rhombohedral Ca$_3$Al$_2$Te$_6$ in R3, #146, -3% biaxial strain in the (0001) plane by HSE06 => computed direct gap E$_g$,dir 1.968 eV
cubic Co$_2$Si in Fm$\bar{3}$m, #225 by PET-OMat-S (machine-learned potential) (remark: without LO-TO splitting) => highest optical phonon frequency at Γ 416 cm⁻¹
ReAlB4 in P6/mmm by MACE-MPA-0 (machine-learned potential) => isotropic shear modulus μ (Hill approximation) 101.6 GPa, E$_{VRH}$ 280.4 GPa, elastic modulus C$_{11}$ 653.1 GPa, elastic modulus C$_{12}$ 316.4 GPa, elastic modulus C$_{13}$ 262.3 GPa, elastic modulus C$_{33}$ 543.6 GPa
tetragonal Pt$_2$Cu$_2$InSn in I4mm, #107 by PBEsol => lowest q = 0 optical phonon frequency ν$_{opt}$ (minus sign if imaginary) 76.78 cm⁻¹
tetragonal MnZnGe in P4/nmm, #129 by PBEsol (remark: not the ground state) => lowest q = 0 optical phonon frequency ν$_{opt}$ (minus sign if imaginary) 100.7 cm⁻¹
hexagonal Sn$_3$C in P6$_3$mc, #186 by PBEsol => computed bandgap 0.00 eV
Nb4Ta3TiSi4 in C2/m by OFR2 => D(E) averaged from about 0.4 eV below to about 0.4 eV above E$_F$ 0.563 states/eV per atom
tetragonal WRu$_2$Si in P4/mmm, #123 by LDA => elastic-constant Debye temperature T$_D$ 487.4 K